Simulation summary

According to r2SCAN+rVV10, Pd5ZnAl2 (space group Pbam) has a ΔEf of -0.75 eV atom⁻¹.